Simulation summary

Crystal & Space group & Case & Functional & Remark & Result \\
\hline
hexagonal GdInO$_{3}$ & - & substitutional Pb impurity at the In site, 1/6 substitution & MACE-MPA-0 (machine-learned potential) & - & substitution energy 2.00 eV \\
Ta6Mo & - & (10-11) film, about 8 Å thick ({653} on the underlying cubic axes), with Nb for the outermost Ta & DFT-PBEsol & - & work function 3.97 eV \\
rhombohedral Mg$_{2}$Co$_{3}$CuO$_{8}$ & R3m & neutral Cu on the Mg site (6-fold site), supercell of 28 atoms & DFT-r2SCAN & - & mean outward shift of the defect site's first shell of neighbours -0.024 Å; largest shift of a host atom 0.056 Å \\
Sc2S3 & Fddd & (001) surface, 21.8 Å film & MS0 & doubtful: it includes the strain energy of another functional's geometry & surface energy 0.58 J/m2 \\
orthorhombic Ru$_{5}$Si$_{3}$ & Pbam & - & DFT-HSE06 & - & density of states within about 0.4 eV of the Fermi level 0.426 states/eV per atom \\
Nb2Te & P4/nmm & I substituting for Te, 1 in 8 & rev-vdW-DF2 & doubtful: it includes the strain energy of another functional's geometry & substitution energy 0.47 eV \\
ilmenite-type NiTiO$_{3}$ & - & substitutional Sn impurity at the Ni site, doped with 25% tin & DFT-PBEsol & not the ground state & net spin moment of the cell 6 μB; largest spin moment on one atom 1.520 μB \\
CoC4N2H4Cl2 & - & Si substituting for C in a sheet, 1 in 8 & HISS & doubtful: the run may have ended in a false, metastable or unconverged electronic or spin state & theoretical widest gap near the Fermi level 2.712 eV; theoretical gap between filled and empty levels 2.712 eV; net spin moment of the cell 4 μB; largest spin moment on one atom 2.696 μB \\
tetragonal Ti$_{4}$MoRh$_{11}$ & P4/mmm & middle pair & PET-MAD-S 1.6 (machine-learned potential) & - & interaction energy of the pair (negative for attraction) 0.062 eV \\
rhombohedral Ir$_{3}$InB & R$\bar{3}$m & substitutional Hg impurity at the In site, 1/7 substitution & MACE-MPA-0 (machine-learned potential) & - & substitution energy 1.46 eV \\
TiCu7Al5 & C2 & neutral Cu vacancy (site 3 of 3), 26-atom cell, from the pure elements & DFT-PBEsol & - & formation energy 1.26 eV \\
trigonal CV$_{2}$ & P$\bar{3}$m1 & substitutional Se impurity at the C site, 1/9 substitution & SCAN+rVV10 & doubtful: it includes the strain energy of another functional's geometry & substitution energy 3.77 eV \\
monoclinic Y$_{2}$C$_{3}$N$_{6}$ & C2/m & - & DFT-HSE06 & - & theoretical widest gap near the Fermi level 3.596 eV; theoretical gap between filled and empty levels 3.596 eV \\
CdZn3Te4 & R3m & (11-20) surface, 4.4 Å film & DFT-HSE06 & - & theoretical band gap 3.07 eV \\
monoclinic Ta$_{4}$NbMo$_{2}$C$_{7}$ & Cm & neutral Mo on the Ta site (site 3 of 4), supercell of 42 atoms & rev-vdW-DF2 & - & density of states within about 0.4 eV of the Fermi level 0.374 states/eV per atom \\
tetragonal Ta$_{2}$Si & I4/mcm & substitutional Cd impurity at the Si site, 1/8 substitution & WC & doubtful: it includes the strain energy of another functional's geometry & substitution energy 3.64 eV \\